Q: What does ωB97M-V//ωB97X-D3(BJ) give for gaseous In(allyl)Me (name: (allyl)(methyl)indium) (remark: not checked against measurements)?
A: The vertical ionization energy is 6.75 eV, the ionization energy (adiabatic) is 5.89 eV and the vertical EA is 1.12 eV.

Task: estimate the ωB97M-V//ωB97X-D3(BJ) result for the gas-phase dissociation AcOEt⁺ → OEt⁺ (rearranged) + CH3CO (parent molecule: ethyl acetate) (remark: not checked against measurements).
Answer: dissociation energy (T = 0 K) 0.56 eV

Q: What does LDA give for tetragonal (P42/nmc) ZrO2 with Zn on 6.25% of the cation sites and compensating vacancies on 3.12% of the O sites (stress-free, one quasi-random Zr30Zn2O62 cell) (remark: not checked against measurements)?
A: The orientationally averaged ε_∞ is 5.47.

Q: What does PBEsol ΔSCF on r2SCAN+rVV10 geometries give for an S atom (bonded to H and C, and to Hf of the surface; donating an H bond to O) of intact adsorbed MeSH on hydroxylated monoclinic HfO2(-111), with 2.3 terminal OH and 2.3 bridging OH per nm² (coverage 0.76 per nm²) (remark: not checked against measurements)?
A: The core-level S 2p3/2 binding-energy shift (relative to S bonded to H and C in gaseous MeSH) is -1.12 eV.

Q: What does HSE06 ΔSCF on r2SCAN+rVV10 geometries give for a Hf atom (in C6H17HfN2Se; bonded to 2 N and Se, and to 2 O of the surface) of the adsorbed product of the step O-Hf(NEtMe)3* + H2Se → O-Hf(NEtMe)2(SeH)* + HNEtMe (earlier: Hf(NEtMe)4 binds at O-H and loses NEtMe as HNEtMe) on low-cristobalite SiO₂ (101) facet terminated by single silanols at 4.9/nm² (at a coverage of 0.61/nm²) (remark: its lab check passed, but had no case like this; its calibration, in a metal, may not carry over; the product may have lower forms; less sure for a transition metal in a compound)?
A: The Hf 4f7/2 XPS binding energy referred to the vacuum level of the surface before adsorption and calibrated to a single measured peak is 21.02 eV.

Q: What does HSE06 on r2SCAN geometries give for the CTB on (111) in BAs (F4̄3m, No. 216) (rotation-type twin, free-carrier density 10×10²⁰ e⁻/cm³) (remark: not checked against measurements; the cell has little or no gap)?
A: The fault energy per unit area is 29.8 mJ/m².

Task: estimate the rev-vdW-DF2 result for MoO2Cl2 adsorbed on Si-terminated tetragonal MoSi2(112) precovered with 16.9 Si per nm² (1.24 nm² cell) (remark: this method missed its lab check on clean surfaces; the surface itself rearranges; the layer rearranges into a lower form than its reference; an adsorbed state may be short-lived; the layer has a lower arrangement that the search missed).
Answer: ΔΔE_ads vs. clean surface (positive = weaker binding) 0.67 eV

Q: What does a collision-limit estimate on PBE0-D3(BJ) give for the gas-phase reaction TiCl3(OSiH3) → TiCl2(OSiH3) + Cl (remark: not checked against measurements)?
A: The maximum possible log10 k∞ at 200 °C, k∞ in s⁻¹ is -24.1, the maximum possible log10 k∞ at 300 °C, k∞ in s⁻¹ is -16.7 and the maximum possible log10 k∞ at 400 °C, k∞ in s⁻¹ is -11.6.